First-principles data

* cubic Sc2O3 (space group Ia-3), Zr on Sc's site next to Zr on Sc's site, in its lowest form at each charge: hybrid DFT (HSE06) (remark: not checked against measurements) acceptor ionization energy (0/−) 5.52 eV, pressure dependence of the (0/-1) level above E$_V$, d(E$_T$ − E$_V$)/dP 16 meV/GPa, d[E$_C$ − ε(0/-1)]/dP -8 meV/GPa
* amorphous Al2SiO5, reaction Al-O + HCl → Al-Cl + H-O of one molecule with one Al-O bond, at one 1.81 Å bond picked as typical, with the attacked Al bonded to 4 O, and the leaving O to 1 Si and 2 Al at angles of 112° and 122° to the bond: r2SCAN+rVV10 (remark: this method missed its lab check on reaction energies; a learned potential made the glass; other bonds change too; the search is unsure in glasses with a metal) reaction free energy (25 °C, 1 bar of each gas) 1.87 eV, reaction free energy (400 °C, 1 bar of each gas) 2.46 eV, reaction free energy (900 °C, 1 bar of each gas) 3.23 eV
* shorted capacitor of polar (Pca21) Hf0.5Zr0.5O2 (001) on Ti-ended TiN(111) and under Mo(110), 8 cation planes thick, ordered alloy, rock-salt TiN and bcc Mo strained to fit the film, abrupt single-domain model, polarization counted from cubic fluorite: PBEsol with a finer k-mesh on r2SCAN+rVV10 geometries (remark: not checked against measurements) energy difference between polarization states (up minus down) -0.48 J/m2
* single substitutional Ir impurity in the surface plane of Ru(0001): r2SCAN+rVV10 on rescaled rev-vdW-DF2 geometries (remark: the same calculation in rev-vdW-DF2 missed its lab check on pure metals) substitutional formation energy E$_{form}$ (Ir supplied by solid iridium, Ru removed to solid ruthenium) -0.36 eV, segregation energy E$_{seg}$ with respect to the same type of site at a depth of 4.2 Å (negative if this site is favoured) -0.11 eV
* 3C-silicon carbide (space group #216), Rh-for-Si substitution, total magnetic moment 0 μB for q = +1 and 1 μB for q = 0: DFT (r2SCAN) (remark: this method missed its lab check) trap level E$_t$ − E$_v$ (+/0) 1.37 eV, donor ionization energy (+/0) 0.35 eV
* amorphous In-Ga-Zn oxide (In:Ga:Zn = 3:2:1), O atom (bonded to 2 In and 2 Ga; 3.85 Å from the defect) at an O vacancy holding one H (charge -1; as H on metal; the missing O was bonded to 2 In and 1 Ga; nearest metals Ga at 1.7 Å, In at 1.8 Å, In at 2.2 Å, Ga at 3.1 Å and Ga at 3.4 Å): HSE06 on r2SCAN geometries (remark: such values missed their lab check; a learned potential made the glass; it may ionize in a larger cell; metals trap two of the electrons, and in HSE06 such forms are almost never as stable as charge +1) NQCC C_Q for ¹⁷O -2.11 MHz
* polar o-ZrO$_2$ with 6.25% of the cations replaced by Sn, film orientation (111), biaxial strain 0%, one Zr$_{30}$Sn$_2$O$_{64}$ SQS, switching path: uniform, via tetragonal: HSE06 on r2SCAN+rVV10 geometries theoretical band-gap energy (at the transition state) 5.5 eV
* Si-rich hydrogenated amorphous silicon nitride (a-SiN:H, 13 at.% H, Si$_{52}$N$_{56}$H$_{16}$ supercell), one NH3 molecule, lowest-energy interstitial site of one cell, centre 2.3 Å from the nearest pristine host atom, shortest nonbonded contact H···H 1.85 Å, static configuration: r2SCAN+rVV10 (remark: the glass is a bond-switching model; for the intact gas, which may also react with the glass) 7th highest harmonic frequency of the guest (host atoms fixed) 840 cm-1, 8th highest harmonic frequency of the guest (host atoms fixed) 810 cm-1, 9th highest harmonic frequency of the guest (host atoms fixed) 420 cm-1, 10th highest harmonic frequency of the guest (host atoms fixed) 360 cm-1, 11th highest harmonic frequency of the guest (host atoms fixed) 350 cm-1, 12th highest harmonic frequency of the guest (host atoms fixed) 280 cm-1
* hydroxylated ($\bar{1}$11) surface of monoclinic HfO$_2$ with 2.3 terminal OH/nm² and 2.3 bridging OH/nm², band of the O-H stretch of hydrogen-bonded OH bonded to Hf and In (one mode per cell) at the reacting site after the step O-H* + InMe3 → O-InMe2* + CH4, 1.3 nm² surface cell: DFT-PBEsol (remark: not checked against measurements; another conformer than in r2SCAN+rVV10; noisy force constants; the product may have lower forms; rough, from few k-points) in-plane infrared intensity I$_x$ + I$_y$ per cell 100 km/mol
* H-saturated Si(001)-(2×1) surface, neutral Sb atom on Si's site, cell area 2.36 nm²: HSE06-D3(BJ)//r2SCAN+rVV10 (remark: its k-points omit Γ, so the gap may be too wide) theoretical gap of the thin slab with its surface states (with Sb in the top atomic layer, without that site's H) 1.78 eV, highest occupied level of the slab (with Sb in the top atomic layer, without that site's H, relative to vacuum) -5.26 eV, lowest unoccupied level of the slab (with Sb in the top atomic layer, without that site's H, relative to vacuum) -3.48 eV
* O_i near the a-HfO$_2$/a-In$_3$GaZn$_2$O$_8$ interface, z = 5.4 Å into a-In$_3$GaZn$_2$O$_8$ (z = 0 at interface 2), nearest bonded atoms 2 O at q = +2, 2 In and 1 Zn at q = -2, ε$_F$ = ε$_{VBM}$ of a-In$_3$GaZn$_2$O$_8$, μ set by molecular O$_2$: HISS (remark: one site in one model; not checked against measurements) E$_{form}$(q = 0) 1.07 eV
* amorphous In-Zn oxide (In:Zn = 1:1), O atom (bonded to 3 In and 2 Zn; to 3 In and 1 Zn without the defect; 3.11 Å from the defect) at interstitial H (charge -1; as H on metal; nearest metals Zn at 1.7 Å, Zn at 1.7 Å, Zn at 2.1 Å, In at 3.4 Å and Zn at 3.5 Å): DFT (r2SCAN) (remark: such values missed their lab check; a learned potential made the glass; usually not the lowest form at this charge; includes a lasting rearrangement of the glass) NQCC C_Q for ¹⁷O 2.08 MHz, quadrupolar asymmetry parameter η$_Q$ 0.54